| formula | space group | case | functional | highest long-lived on-site d-electron moment in the paramagnetic (PM) phase [μB] | largest instantaneous d-electron local moment [μB] | ratio of the quasiparticle effective mass to the band mass |
|---|---|---|---|---|---|---|
| CoAgPtNiAl4 | Pmm2 | 2 + 2 superlattice | PBEsol+DMFT | 0.218 | 1.315 | 1.230 |